Calculated properties

| Compound | Symmetry | System | Functional | d_min(C-N) [Å] |
|---|---|---|---|---|
| cubic HfN | Fm3̄m | Cᵢ, alternative low-energy site, C replacing and ejecting N, 1 N neighbours, displaced N host atoms, 0.01 Å from the closest ideal N position | r2SCAN | 1.46 |